First-principles data

We ran rev-vdW-DF2 on the band of the Si-O stretch of O bonded to Hf and Si (mixed with the Hf-O stretch of O bonded to Hf and Si; one mode per cell) at the reacting site before the step Hf-O-H* + HfCl4 → Hf-O-HfCl3* + HCl (earlier: HfCl4 binds at O-H and loses Cl as HCl, then H2O replaces the grafted group's Cl with OH, releasing HCl (three times)) on α-cristobalite SiO2(101) with 4.9 single silanols per nm² (1.6 nm² cell) (remark: such values missed their lab check in r2SCAN+rVV10) and found that its harmonic frequency is 1021 1/cm. We ran r²SCAN+rVV10 on the band of the symmetric Si-H stretch of SiH2 bonded to C and Ge (one mode per cell) at the reacting site after the step SiH3CH3(g) → SiH2CH3* + H* (at neighbouring atoms of two dimers in one row (bare Ge and bare Ge)) on clean, 2×1-reconstructed (001) face of silicon (in-plane cell area of 2.4 nm²) (remark: the product may have lower forms) and found that its harmonic frequency is 2201 1/cm, its anharmonic vibrational frequency in the Morse approximation is 2124 1/cm and its harmonic vibrational frequency upon H-to-D isotopic substitution is 1575 1/cm.